Task: estimate the r2SCAN+rVV10 result for ordered MoSe$_{0.25}$Te$_{1.75}$ (Pm, monoclinic).
Answer: density of states within about 0.4 eV of the Fermi level 0.312 states/eV per atom

Task: estimate the GGA-PBEsol result for Bi (C2/m).
Answer: density of states within about 0.4 eV of the Fermi level 0.550 states/eV per atom